[r²SCAN] Co2SnPO7 (Cm, No. 8): theoretical E_g sampled on the k-grid (possibly larger than the full-zone gap, set to 0 when less than 0.1 eV) = 0.00 eV
[PET-OMat-S (machine-learned potential)] CdGeNAs (P3m1, No. 156): K_0 = 66 GPa